Simulation summary

| compound | symmetry | system | method | remark | mean in-plane true stress σ∥ (biaxial ε = 0.8%) [GPa] | mean in-plane true stress σ∥ (biaxial ε = 2%) [GPa] | mean in-plane true stress σ∥ (biaxial ε = 4%) [GPa] | mean in-plane true stress σ∥ (biaxial ε = 6%) [GPa] | mean in-plane true stress σ∥ (biaxial ε = 8%) [GPa] | mean in-plane true stress σ∥ (biaxial ε = 10%) [GPa] |
|---|---|---|---|---|---|---|---|---|---|---|
| NbN | Fm-3m | in biaxial tension in (111), equal strains in the plane, free along its normal | RPBE | in r2SCAN the structure is unstable, or nearly so, even before it's strained | 2.38 | 6.53 | 13.9 | 20.2 | 25.8 | 30.0 |